Calculated properties

ωB97M-V/SMD//B3LYP-D4 predicts that Si-C scission in SiF$_3$-C$_6$H$_5$ by H$_3$O⁺-mediated hydrolysis in water, modelling a low-k film before or after plasma exposure (with 3 extra explicit water molecules and 1 M etchant, via an associative route) (remark: this method missed its lab check; probably too high, as the hydronium must stay beside the bond) has a gas-phase electronic part of the Gibbs energy barrier at 25 °C of 125.0 kJ/mol, a continuum solvation part of the Gibbs energy barrier at 25 °C of -37.3 kJ/mol, a zero-point part of the Gibbs energy barrier at 25 °C of -0.9 kJ/mol, a thermal enthalpy part of the Gibbs energy barrier at 25 °C of -5.7 kJ/mol and an entropic (-TΔS) part of the Gibbs energy barrier at 25 °C of 66.8 kJ/mol.
harmonic transition-state theory on r2SCAN+rVV10//rev-vdW-DF2 predicts that the surface reaction SiH$_3$CH$_3$(ads) → SiH$_2$CH$_3$(ads) + H(ads) on Co/Si-terminated CoSi(100) initially covered with CH$_2$CHCH$_2$ at 3.4 per nm² (supercell area of 1.17 nm²) (remark: the same calculation in rev-vdW-DF2 missed its lab check on clean surfaces' barriers; the layer rearranges into a higher form than its reference, and a lower one may exist; the barrier may be too high, as the path starts above the reactants' lowest state; the slab's lower magnetic state isn't used) has a log10 of the forward rate constant in s⁻¹ (200 °C) of 10.0, a log10 of the forward rate constant in s⁻¹ (300 °C) of 10.5, a log10 of the forward rate constant in s⁻¹ (400 °C) of 10.9 and a log10 of the backward rate constant in s⁻¹ (300 °C, per site at unit coverages) of 9.6.
r2SCAN+rVV10 predicts that the reaction Si-Si + HBr → Si-Br + H-Si of one molecule with one Si-Si bond in amorphous hydrogenated silicon carbide (a-SiC:H) containing 42 at.% hydrogen (Si$_{40}$C$_{44}$H$_{60}$ model) (at one 2.39 Å bond picked for a low transition state, for a low product and as typical, with the attacked Si bonded to 2 C and 2 Si, and the leaving Si to 1 H, 2 C and 1 Si at angles of 98°, 116° and 116° to the bond, at the transition state) (remark: the glass is a bond-switching model) has an imaginary wavenumber with the rest of the glass held still of 743 cm-1, a distance from the attacked Si to the leaving Si of 2.73 Å, a distance from the attacked Si to the molecule's Br of 3.05 Å, a distance from the molecule's Br to the transferred H of 1.80 Å and a distance from the leaving Si to the transferred H of 2.21 Å.
rev-vdW-DF2 predicts that a 4-atom Fe cluster on the bare GaN(10$\bar{1}$0) surface (lowest-energy isomer identified, without surface reaction) (remark: the same calculation in r2SCAN+rVV10 missed its lab check; the intact adatom is only metastable; rests on an intact structure that is metastable against reacting with the surface; the flat form isn't level) has a binding energy per atom against isolated adatoms (positive if bound) of 0.89 eV and an energy to detach one atom as an isolated adatom of 1.04 eV.
DFT (PBEsol) gives the band of the O-H stretch of hydrogen-bonded OH bonded to Si (the higher in wavenumber of 2 such; one mode per cell) at the reacting site after the step Sn-O-H* + HfCl4 → Sn-O-HfCl3* + HCl (earlier: SnCl4 binds at O-H and loses Cl as HCl, then H2O replaces the grafted group's Cl with OH, releasing HCl (three times)) on α-cristobalite SiO2(101) with 4.9 single silanols per nm² (1.6 nm² cell) (remark: not checked against measurements; the product may have lower forms) an infrared intensity (per cell, field normal to the surface) of 250 km/mol.
r2SCAN meta-GGA predicts that an O atom (of a hydroxyl; neighbours In at 2.25 Å (which has 6 O), In at 2.27 Å (6 O), In at 2.28 Å (6 O); H at 0.983 Å; 0.98 Å from the defect) at interstitial H (charge +1; as a hydroxyl; nearest metals In at 2.8 Å, In at 2.9 Å, In at 2.9 Å, In at 3.0 Å and In at 3.0 Å) in a-InGaZnO (In:Ga:Zn = 10:1:1) (remark: not checked against measurements; a learned potential made the glass; includes a lasting rearrangement of the glass; without the cell's charged background, about 0.2 eV higher per unit of positive charge; with the core hole its sign may differ) has an initial-state O 1s binding-energy shift (relative to its element's mean in the defect-free film) of 0.51 eV and an initial-state O 1s binding-energy shift (relative to the same atom without the defect) of 0.70 eV.
TASK on r2SCAN geometries predicts that MgZnO$_2$(Pmc21):Ga_Zn 6.25%, 1.3×10²¹ cm⁻³ (ordered-alloy model without spin-orbit coupling, periodic arrangement of neutral dopant atoms, undoped bulk r2SCAN cell dimensions) (remark: not checked against measurements) has a shift of the valence band edge on doping (aligned at the host's cores) of -0.034 eV, a spectral weight kept by the valence band edge of 91 %, a share of the valence band edge on Ga of 0.0 %, a shift of the conduction band edge on doping (aligned at the host's cores) of -0.182 eV, a spectral weight kept by the conduction band edge of 99 % and a share of the conduction band edge on Ga of 4.6 %.
r2SCAN meta-GGA predicts that B trapped at a vacancy in Nb (Im-3m) (vacancies in equilibrium, under 1 bar each of B2H6 and H2, if no compound forms) (remark: not checked against measurements) has a log10 of the solubility in B atoms per host atom (100 °C) of -10.1 and a log10 of the solubility in B atoms per host atom (400 °C) of -2.2.
PBE0-D3(BJ)/SMD//B3LYP-D4 predicts that the aqueous cleavage of the Si-O bond of Si(OSiH3)2(OH)-OH (a cluster model of SiO2) by HF with HCl (3 further explicit waters, etchant at 1 mol/L, its parts already together, associative path) (remark: this method missed its lab check; the change with temperature is unreliable) has a log10 of the Eyring rate per bond in s⁻¹ (80 °C, 1 mol/L of preassociated etchant) of 1.8.
LAK on r2SCAN geometries gives an O atom (bonded to 1 In, 1 Ga and 1 Zn at 1.84 to 2.12 Å) in a-InGaZnO (In:Ga:Zn = 3:1:1) (defect-free, melt-quenched sample 8) (remark: such values missed their lab check; a learned potential made the glass) a quadrupole coupling C_Q of ¹⁷O of -3.07 MHz.
harmonic transition-state theory on optB88-vdW//rev-vdW-DF2 predicts that the reaction H2* + I* → HI* + H* on Al-terminated Al3Ta(110) precovered with 6.5 I per nm² (supercell area of 1.4 nm²) (remark: the same calculation in rev-vdW-DF2 missed its lab check on clean surfaces' barriers; the surface itself rearranges; the layer rearranges into a lower form than its reference; the layer has a lower arrangement that the search missed; the layer rearranges into a higher form than its reference, and a lower one may exist; only an estimate, as no saddle converged) has a log10 of the backward rate constant in s⁻¹ (300 °C, per site at unit coverages) of 2.2.
rev-vdW-DF2 predicts that *CH$_3$CH$_2$I → *C$_2$H$_5$ + *I on Mo(110) predosed with chlorine to 8.9 atoms nm⁻² (supercell area of 1.12 nm²) (remark: the barrier may be too high, as the path starts above the reactants' lowest state; the saddle is mainly another motion than the bond's breaking) has a C-I distance in the transition state (breaking bond) of 3.49 Å, a magnitude of the transition state's imaginary frequency (rigid slab) of 124 cm-1, a net Bader charge on the adsorbate in the transition state of -0.28 e and a zero-point correction to the forward barrier of -0.08 eV.
transition-state theory on RPBE//r2SCAN+rVV10 predicts that the reaction SiHCl3(g) → SiHCl2* + Cl* (dissociative adsorption) at two top atoms that face each other across a trough (bare Si and bare Si) on Si(110) surface with its remaining dangling bonds terminated by H (1.25 nm² supercell) (remark: r2SCAN+rVV10 missed its lab check on barriers) has a log10 of the rate of crossing the barrier in s⁻¹ (from the gas at 1 Torr, per free site, 400 °C) of -4.0, a log10 of the rate of crossing the barrier in s⁻¹ (from the gas at 1 Torr, per free site, 600 °C) of -2.7, a log10 of the rate of crossing the barrier in s⁻¹ (from the gas at 1 Torr, per free site, 800 °C) of -1.8 and a log10 of the rate of crossing the barrier in s⁻¹ (from the gas at 1 Torr, per free site, 1000 °C) of -1.2.
PBEsol + non-self-consistent spin-orbit coupling on rescaled r2SCAN geometries gives a free-standing 2.2 nm thick (0001) film of NbSi2 (P6222) (10 atomic layers, 300 K, current along [10-10]) (remark: not checked against measurements) a ballistic conductance per width (Fermi level shifted by -0.2 eV) of 10.0 G₀/nm, a ballistic conductance per width (Fermi level shifted by -0.1 eV) of 10.5 G₀/nm, a ballistic conductance per width (Fermi level shifted by +0.1 eV) of 9.71 G₀/nm and a ballistic conductance per width (Fermi level shifted by +0.2 eV) of 9.33 G₀/nm.
rev-vdW-DF2 gives an ordered monolayer of the thiol C11H24OS (R-SH → RS* + ½ H2, R = 11-hydroxyundecyl) on bare Pt(111) surface (Γ = 5 molecules nm⁻², 1/cell) (remark: not checked against measurements) a reaction energy per molecule (from the uncoated surface and the gas, negative if favourable) of -2.35 eV, a reaction energy per area (from the uncoated surface and the gas, negative if favourable) of -11.7 eV/nm² and a work function of the uncoated surface of 5.98 eV.
r2SCAN ΔSCF on r2SCAN+rVV10 geometries predicts that a surface Si atom (bonded to 3 Ge, and to N of the adsorbate; 0.4 Å below the adsorbate-free surface's top heavy atom) beside reacted HfCp(NMe2)3 (split into C9H17HfN2 (on Ge) and C2H6N (on Si)) on bare Si0.5Ge0.5(100), with buckled dimers (p(2×2)) (coverage 0.82 per nm²) (remark: its lab check passed, but had no case like this; one random arrangement of the alloy; other products may be lower) has a core-level Si 2p3/2 binding energy (from the vacuum level of the adsorbate-free surface, calibrated to one measured line) of 104.58 eV, a core-level Si 2p3/2 binding-energy shift (relative to the substrate's own line) of 0.37 eV, an initial-state part of the Si 2p3/2 shift (relative to the substrate's own line) of 0.16 eV and a final-state (screening) part of the Si 2p3/2 shift (relative to the substrate's own line) of 0.21 eV.